compound, space group, theory, remark, mixing enthalpy with respect to Fm-3m Rb2AgInBr6 and Fm-3m Rb2AgInCl6 [meV/atom]
Rb2AgInBr5Cl, I4mm, PET-MAD-S 1.6 (machine-learned potential), doubtful: the cell and its end members may not have kept one structure, 2.375